NaAgF2 in No. 166 by HSE06 -> calculated band gap 3.4 eV
Ca4NH5 in No. 71 by r²SCAN+rVV10 -> calculated band gap 1.7 eV
Rb2NaTaSe4 in No. 70 by GW (G0W0 from HSE06) -> calculated band gap 3.9 eV
KReO4 in No. 14 by r²SCAN+rVV10 -> calculated band gap 4.8 eV